Computed values

C14 ZrAl2 | r2SCAN meta-GGA | density of states within about 0.4 eV of the Fermi level: 0.343 states/eV per atom
Mg2LaZnHg [Cmcm] | HSE06 hybrid DFT | density of states within about 0.4 eV of the Fermi level: 0.614 states/eV per atom | highest zone-centre vibration of the computed cell: 255.7 cm⁻¹